Computed values

Ta4WRu, (110) surface slab, t ≈ 9 Å, outermost Ru atoms replaced with Os by HSE06 -> density of states within about 0.2 eV of the Fermi level 0.492 states/eV per atom
Ba5Ca [Amm2], (010) surface, 8.5 Å film by BEEF-vdW (remark: doubtful: the cells may differ in a second way, such as a distortion that only some of them made, so their differences needn't come from the stated change) -> density of states within about 0.2 eV of the Fermi level 1.671 states/eV per atom